DFT results

crystal & symmetry & system & theory & remark & result \\
\hline
tetragonal WFePt2 & I4/mmm & - & r²SCAN & doubtful: it includes the strain energy of another functional's geometry & formation enthalpy -0.19 eV per atom \\
monoclinic niobium ditelluride & Cm & - & rVV10 & - & density of states within about 0.4 eV of the Fermi energy 0.821 states/eV per atom \\
tetragonal InCrFBr2 & P4/mmm & - & PBEsol+DMFT & - & largest local d moment surviving at long times in the paramagnet 3.916 Bohr magnetons; largest instantaneous d-electron local moment 3.952 Bohr magnetons \\
NbPd14Zn & P4/mmm & In substituting for Pd (site 1 of 5), 1 in 28 & HSE06 & - & substitutional energy -2.14 eV \\
orthorhombic ordered Mg0.25Cd0.5Zn0.25Te0.5S0.5 & Cmm2 & - & SCAN+rVV10 & - & E_mix (ref. MgCd2ZnTe4 and MgCd2ZnS4, both P-42m) 47.35 meV atom⁻¹ \\
monoclinic BaPtMnGa & Cm & - & PBEsol+DMFT & - & largest local d moment surviving at long times in the paramagnet 3.618 Bohr magnetons; largest instantaneous d-electron local moment 3.732 Bohr magnetons \\
trigonal Hf4ZrTiN6 & P3 & - & r²SCAN & - & density of states within about 0.4 eV of the Fermi energy 0.269 states/eV per atom \\
cubic WAl & Fd-3m & - & PBEsol & - & volume per atom 15.0 A^3/atom \\
15R-silicon carbide & - & Re-for-Si substitution (Re_Si) (site 4 of 5), substitution level 1/35 & PBEsol+SOC & - & cell spin magnetic moment 1.015 Bohr magnetons; largest atomic spin magnetic moment 0.701 Bohr magnetons; maximum absolute site-resolved orbital moment m_orb 0.023 Bohr magnetons \\
(110)-oriented orthorhombic Pb2HgF6 surface & Immm & 10.0 Å thick film & HSE06 & - & average nearest-neighbor distance 2.321 Å; film thickness t from the outermost nuclear positions 8.629 Å; minimum nearest-neighbour distance 2.183 Å \\
Cd3S2Te & Fdd2 & (010) surface, 19.2 Å film & r²SCAN & - & surface energy σ 0.33 J/m2 \\
monoclinic CaY2HfP4 & P2/m & Nb-for-Hf substitution (Nb_Hf), substitution level 1/4 & r²SCAN & - & a-axis length 6.765 Å; b lattice parameter 3.927 Å; lattice parameter c 6.860 Å; avg. dopant–NN distance (6 neighbors) 2.646 Å; lattice volume change on a per-atom basis -0.934 % \\